DFT results

Calculations on CrInSe<sub>3</sub> in Cmc2<sub>1</sub>, orthorhombic with DFT-HSE06 yield a computed band gap energy E<sub>g</sub> of the free-standing monolayer of 1.70 eV.

With r2SCAN+rVV10, we obtain for AgBr<sub>4</sub>I in C2/c, monoclinic a computed band gap energy E<sub>g</sub> of the free-standing monolayer of 1.76 eV, a computed smallest direct gap of the isolated layer of 1.83 eV and a computed SOC-included band gap E<sub>g</sub> of the monolayer of 1.72 eV.

Calculations on CF<sub>2</sub>Sc<sub>2</sub> in R-3m, rhombohedral with DFT-HSE06 yield a computed band gap energy E<sub>g</sub> of the free-standing monolayer of 1.89 eV.

Calculations on CuP4Se3Cl in P21/c with DFT-HSE06 yield a computed band gap energy E<sub>g</sub> of the free-standing monolayer of 2.78 eV.

With DFT-HSE06, we obtain for RbBr·H<sub>2</sub>O in Pmma, orthorhombic a computed band gap energy E<sub>g</sub> of the free-standing monolayer of 4.07 eV.

Calculations on As<sub>2</sub>Se<sub>5</sub>Sn<sub>2</sub> in P-3m1, trigonal with DFT-HSE06 yield a computed band gap energy E<sub>g</sub> of the free-standing monolayer of 0.37 eV.

With DFT-HSE06, we obtain for Au<sub>2</sub>F<sub>8</sub>Ni in C2, monoclinic a computed band gap energy E<sub>g</sub> of the free-standing monolayer of 4.09 eV.

Calculations on SnF4 in I4/mmm with DFT-HSE06 yield a computed band gap energy E<sub>g</sub> of the free-standing monolayer of 6.58 eV.

With DFT-HSE06, we obtain for ClGaGe in Cmcm, orthorhombic a computed band gap energy E<sub>g</sub> of the free-standing monolayer of 1.19 eV.

Calculations on C<sub>10</sub>H<sub>6</sub>CaN<sub>4</sub>O<sub>4</sub> in I4<sub>1</sub>/amd, tetragonal with DFT-HSE06 yield a computed band gap energy E<sub>g</sub> of the free-standing monolayer of 4.47 eV.

With r2SCAN+rVV10, we obtain for GeInSe in R-3m, rhombohedral a computed band gap energy E<sub>g</sub> of the free-standing monolayer of 1.19 eV.

Calculations on Cl<sub>2</sub>CrF in Immm, orthorhombic with r2SCAN+U+rVV10 yield a computed band gap energy E<sub>g</sub> of the free-standing monolayer of 2.58 eV and a computed smallest direct gap of the isolated layer of 2.77 eV.

Calculations on Ni<sub>5</sub>SiTe<sub>2</sub> in I4/mmm, tetragonal with r2SCAN+rVV10 yield a computed band gap energy E<sub>g</sub> of the free-standing monolayer of 0.00 eV.

With r2SCAN+rVV10, we obtain for AtLuS in Pmmn, orthorhombic a computed band gap energy E<sub>g</sub> of the free-standing monolayer of 2.67 eV and a computed SOC-included band gap E<sub>g</sub> of the monolayer of 2.21 eV.

With r2SCAN+rVV10, we obtain for Cl<sub>6</sub>Cu<sub>2</sub>Pt in R-3, rhombohedral a computed band gap energy E<sub>g</sub> of the free-standing monolayer of 1.07 eV, a computed smallest direct gap of the isolated layer of 1.15 eV and a computed SOC-included band gap E<sub>g</sub> of the monolayer of 1.06 eV.

Calculations on samarium oxide bromide in P4/nmm, tetragonal with DFT-HSE06 (remark: 4f levels left out) yield a computed band gap energy E<sub>g</sub> of the free-standing monolayer of 6.04 eV.

Calculations on BiClP in C2/m, monoclinic with DFT-HSE06 yield a computed band gap energy E<sub>g</sub> of the free-standing monolayer of 1.19 eV.

Calculations on C<sub>10</sub>H<sub>14</sub>CuIS<sub>2</sub> in C2/m, monoclinic with r2SCAN+rVV10 yield a computed band gap energy E<sub>g</sub> of the free-standing monolayer of 2.13 eV, a computed smallest direct gap of the isolated layer of 2.21 eV and a computed SOC-included band gap E<sub>g</sub> of the monolayer of 2.09 eV.

With r2SCAN+rVV10, we obtain for C<sub>30</sub>H<sub>20</sub>Co<sub>2</sub>N<sub>6</sub>O<sub>8</sub> in P-1, triclinic a computed band gap energy E<sub>g</sub> of the free-standing monolayer of 1.44 eV and a computed smallest direct gap of the isolated layer of 1.45 eV.

With r2SCAN+rVV10, we obtain for Br<sub>2</sub>Cl<sub>2</sub>InOTa in C2, monoclinic a computed band gap energy E<sub>g</sub> of the free-standing monolayer of 1.44 eV, a computed smallest direct gap of the isolated layer of 1.90 eV and a computed SOC-included band gap E<sub>g</sub> of the monolayer of 1.43 eV.

Calculations on In2SBr in C2/m with DFT-HSE06 yield a computed band gap energy E<sub>g</sub> of the free-standing monolayer of 2.94 eV.

Calculations on Cl<sub>3</sub>I<sub>4</sub>SSb<sub>3</sub> in P3m1, trigonal with r2SCAN+rVV10 yield a computed band gap energy E<sub>g</sub> of the free-standing monolayer of 1.98 eV, a computed smallest direct gap of the isolated layer of 2.21 eV and a computed SOC-included band gap E<sub>g</sub> of the monolayer of 1.75 eV.

Calculations on digallium trisulfide in C2/m, monoclinic with r2SCAN+rVV10 yield a computed band gap energy E<sub>g</sub> of the free-standing monolayer of 1.94 eV and a computed smallest direct gap of the isolated layer of 2.01 eV.

Calculations on zinc phosphorus triselenide in C2/m, monoclinic with DFT-HSE06 yield a computed band gap energy E<sub>g</sub> of the free-standing monolayer of 2.44 eV.